Computed values

BaAu [Cmcm] was studied in DFT (r2SCAN), where its Bader volume averaged over Ba sites equals 30.0 Å3 and its Bader volume averaged over Au sites equals 37.5 Å3.
Within hybrid DFT (HSE06), Cs$_{2}$Mg$_{2}$Te$_{2}$Se [C2/m] is found to have a theoretical direct band gap of 3.26 eV, a bandgap calculated with spin–orbit coupling (SOC) of 3.12 eV and a theoretical E$_{g}$^dir (with SOC) of 3.12 eV.
Hf$_{2}$NbC$_{3}$ [Pnma] was studied in DFT (r2SCAN), where its electron occupation of the 5d subshell per hafnium atom equals 2.8, its electron occupation of the 4d subshell per niobium atom equals 3.8, its electron occupation of the 2p subshell per carbon atom equals 3.3 and its DOS-weighted average of E − E$_{F}$ over occupied C 2p states equals -3.67 eV.
Within DFT (r2SCAN), Sr$_{2}$Sc$_{2}$Sb$_{2}$S [I4/mmm] is found to have a mean local plus induced spin moment per Sc atom of 0.61 μ_B.